First-principles data

Crystal & Space group & Case & Method & Remark & Result \\
\hline
zinc monoxide & - & complex of indium replacing zinc and the zinc vacancy, M_tot = 2 μ_B at q = +1, M_tot = 1 μ_B at q = 0 & HISS & such values missed their lab check & energy released on relaxing charge state +1 from the equilibrium geometry of charge state 0 to its own 0.92 eV; dimensionless Huang–Rhys coupling constant S for the defect relaxing in charge state +1 from its charge 0 geometry 29; effective harmonic phonon energy of the q = +1 potential energy curve in the +1/0 configuration coordinate diagram 27 meV; energy released on relaxing charge state 0 from the equilibrium geometry of charge state +1 to its own 1.08 eV; dimensionless Huang–Rhys coupling constant S for the defect relaxing in charge state 0 from its charge +1 geometry 29; effective harmonic phonon energy of the q = 0 potential energy curve in the +1/0 configuration coordinate diagram 33 meV \\
indium gallium zinc oxide & No. 10 & complex of aluminum replacing gallium and lithium replacing zinc, no cation disorder, net spin moment per supercell 2 μB in charge state +1 and 1 μB in charge state 0 & DD-r2SCAN & the pair isn't bound at some charges; from an extrapolated curve; such values missed their lab check & energy released on relaxing charge state +1 from the equilibrium geometry of charge state 0 to its own 1.05 eV; dimensionless Huang–Rhys coupling constant S for the defect relaxing in charge state +1 from its charge 0 geometry 31 \\